{"formula": "W monomer at a close-packed step on V(110)", "xc": "DFT (PBEsol)", "remark": "the adatom is metastable, as it's lower once it enters or rearranges the surface", "nearest-neighbour distance to V at the foot of the step [Å]": 2.32, "Bader charge at the step's foot [e]": -0.77, "Hirshfeld local magnetic moment magnitude at the bottom of the step [μB]": 0.00}